Within DFT-LDA, a (001) superlattice of rutile TiO2 and SiO2 (1 and 3 cation planes in turn, stress-free, space group Cmmm, the ideal rutile cell's axes a ≤ b) (remark: the same calculation in r2SCAN+rVV10 missed its lab check; undoped rutile TiO2 comes out much too soft) is found to have a soft-mode wavenumber along a of 139 cm-1, an ω_soft (E ∥ b) of 139 cm-1, a frequency of the c-polarised soft phonon of 297 cm-1, a proportion of the ionic dielectric response along a arising from the soft phonon of 0.46, a soft-mode fraction of the ionic dielectric tensor component ε_ion,bb of 0.46 and a Δε_soft/ε_ion along c of 0.12. the reaction CHCHC* → CHC* + CH* on Si/Ti-terminated C54-TiSi2(131) (axes a < b < c) was studied in rev-vdW-DF2, where its stretched C–C distance of the dissociating bond in the transition state equals 2.15 Å, its modulus of the imaginary harmonic frequency of the transition structure on a rigid slab equals 274 cm-1, its transition-state net Bader charge of the adsorbate equals -2.81 e and its ZPVE correction to the forward barrier height equals -0.09 eV. The reaction Mo(NtBu)2(NMe2)2 → Mo(NtBu)2(NMe2)* + NMe2* (Mo(NtBu)2(NMe2)2 = bis(tert-butylimido)bis(dimethylamido)molybdenum) on OH-terminated a-WO3 (4.1 OH/nm²) as a model for tungsten native oxide (1.46 nm² cell) was studied in HSE06-D3(BJ)//r²SCAN+rVV10 (remark: not checked against measurements; one patch of a glass that a learned potential made), where its reaction energy from the separated reactants to the adsorbed products equals -1.48 eV. Within ωB97M-V//ωB97X-D3(BJ), the gas-phase ion-pair dissociation e⁻ + AlCl2(OH) → AlCl(OH)⁺ + Cl⁻ + e⁻ (remark: not checked against measurements) is found to have a 0 K thermochemical threshold energy of 8.96 eV. the entrance-channel complex of the gas-phase WOCl4 + Al(C2H5)3 → WO(C2H5)Cl3 + Al(C2H5)2Cl exchange reaction (singlet) was studied in PW6B95-D3(BJ)//ωB97X-D3(BJ) (remark: not checked against measurements), where its ΔH_298 with respect to the isolated reactants equals -58.5 kJ mol⁻¹. Within LC-ωPBE-D3(BJ)/SMD//B3LYP-D4, the aqueous oxidation of the Si-As bond of Si(OH)3-AsH2 (a cluster model of arsenic-doped silicon) by H2O2 (3 further explicit waters, etchant at 1 mol/L, an alternative to the lowest path found, multistep oxidation) (remark: this method missed its lab check) is found to have a ΔG‡(25 °C, largest rise from reactants or any earlier minimum) of 146.6 kJ mol⁻¹. Within PBEsol ΔSCF on r²SCAN+rVV10 geometries, an O atom (in MoO2; bonded to Mo) of the adsorbed product of the step MoO2Cl* → MoO2* + Cl* (earlier: MoO2Cl2 dissociates at its bond to Cl) on bare anatase TiO2(101) (coverage 0.86 per nm²) (remark: not checked against measurements; the product may have lower forms) is found to have an O 1s core-level shift with respect to Mo-bound O in gaseous MoO2Cl2 of -2.36 eV. Within RPBE, the Al vacancy on Al-terminated C2/m Al8Mo3(201) (ideal cut, cell with β = 101°) (remark: the same calculation in r2SCAN missed its lab check on pure metals' adatoms; its lowest form is 2 × Al vacancy plus Al adatom; another, rearranged cut of this plane is lower; this ideal face wouldn't be stable in equilibrium) is found to have a migration barrier parallel to [0-10] of 0.50 eV, a diffusion barrier along [0-10] measured from the lowest-energy metastable state on the pathway of 0.47 eV, a migration energy Em for motion across [0-10] of 0.80 eV and a transition state energy ETS across [0-10] with the unreconstructed defect as the energy zero of 0.76 eV. Within r²SCAN+rVV10, a Pbcn-phase HfO2 supercell with substitutional doping of 12.5 Sc per 100 cations and 6.25 F per 100 anions (stress-free, one quasi-random Hf28Sc4O60F4 cell) (remark: not checked against measurements) is found to have a relative energy with respect to the ferroelectric Pca2_1 phase of 72.0 meV per formula unit. the gas-phase reaction e + La(OH) → OH⁺ + La + 2e was studied in B2GP-PLYP-D3(BJ)//ωB97X-D3(BJ) (remark: not checked against measurements; spin-contaminated; an atom's spin-orbit lowering may be too small), where its 0 K thermochemical threshold energy equals 18.33 eV. Within rev-vdW-DF2, Ru(Me-amd) adsorbed on Ru(10-15) (Me-amd: N,N'-dimethylacetamidinate) (remark: this method missed its lab check) is found to have a formation energy relative to Ru(s), CH4(g), NH3(g) and H2(g) of 2.50 eV. Within r²SCAN+rVV10, one Al atom on a free-standing 1H-WS2 sheet with a WS3 vacancy complex cut from the top side, three S neighbours of the missing W being absent (where it lands from below) is found to have a net atomic charge of Al from Bader analysis of 1.11 e, an Al magnetic moment (Hirshfeld) of 0.47 μ_B, a total spin magnetic moment of 1 μ_B, a distance of closest approach between Al and S atoms of 2.34 Å and a distance of closest approach between Al and W atoms of 2.99 Å. Within rev-vdW-DF2, adsorbed CH2NH2 on Si-terminated TaSi2(10-12) (remark: this method missed its lab check) is found to have a formation energy taking CH4(g), NH3(g) and H2(g) as reference states of 0.06 eV. Within BEEF-vdW on rescaled rev-vdW-DF2 geometries, H at a subsurface interstitial site of Ir(111) (1.7 H atoms/nm², most stable site up to 2.15 Å deep) (remark: the same calculation in rev-vdW-DF2 missed its lab check on pure metals) is found to have a dissolution energy of hydrogen (reference: 0.5 H2 gas, negative means exothermic) of 1.27 eV and an energy relative to adsorbed H of 1.59 eV. Within rev-vdW-DF2//r²SCAN+rVV10, the reaction NH2* + imidazole → N2C3H3* + NH3 on non-crystalline Si3N4 with 4.3 surface NH2 and 4.3 surface NH per square nanometer (1.16 nm² cell) (remark: r2SCAN+rVV10 missed its lab check on barriers; its edge-sharing tetrahedra may be unusually reactive; one patch of a glass that a learned potential made; other bonds change too; the slab has a lower form) is found to have an energy barrier with respect to the adsorbed state of 1.63 eV and an ETS relative to the separated reactants of 0.73 eV. In-doped 3C-SiC (F-43m) with 3.7% of the C sites substituted (1.8×10²¹ cm⁻³) (periodic array of neutral dopants, at the undoped r2SCAN lattice, no spin-orbit coupling) was studied in HSE06 on r²SCAN geometries (remark: not checked against measurements), where its shift of the valence band maximum on doping, referenced to the host atomic cores equals -0.263 eV, its band-unfolding weight of the VBM state equals 80 %, its In-projected weight of the valence-band edge equals 0.8 %, its VBM exchange splitting ΔEex (minority − majority) equals 0.006 eV, its ΔEC on doping (host-core aligned) equals 0.018 eV and its spectral weight retained by the conduction band edge equals 90 %.